Q: What does r2SCAN+rVV10 give for a C atom (in CH3AlCl; bonded to 3 H and Al) of reacted AlMeCl2 (split into CH3AlCl (on Ru) and Cl (on Ru)) on bare Ru(0001) (coverage 0.99 per nm²) (remark: other products may be lower)?
A: The length of the C–H bond is 1.09 Å, the length of the C–Al bond is 1.95 Å and the vertical distance above the highest heavy atom of the adsorbate-free surface is 3.9 Å.

Task: estimate the r2SCAN+rVV10 result for a C atom (in C2H6NSi; bonded to 3 H and N) of the adsorbed product of the step O-SiH(NMe2)2* → O-SiH(NMeCH2)* + HNMe2 (earlier: SiH(NMe2)3 binds at O-H and loses NMe2 as HNMe2) on amorphous SiO2 with 4.1 OH per nm² (coverage 0.69 per nm²) (remark: one small patch, and a learned potential made the glass; the surface is metastable, as it has a lower form; the product may have lower forms).
Answer: length of the C–H bond 1.09 Å, length of the C–N bond 1.47 Å and vertical distance above the highest heavy atom of the adsorbate-free surface -0.2 Å

Q: What does r2SCAN+rVV10 give for a C atom (bonded to 2 H, C and Al) of intact adsorbed AlEt3 on clean (111) surface of iridium (at a coverage of 0.98/nm²) (remark: partly dissociated, with a bond stretched by over 18%)?
A: The length of the C–H bond is 1.10 Å, the C–C bond length is 1.53 Å, the length of the C–Al bond is 1.97 Å and the vertical distance above the highest heavy atom of the adsorbate-free surface is 3.7 Å.

Q: What does r2SCAN+rVV10 give for a C atom (bonded to 3 H and C) of gaseous 1-dimethylamino-2-propanol (Hdmap) (one molecule in free space)?
A: The length of the C–H bond is 1.09 Å and the C–C bond length is 1.51 Å.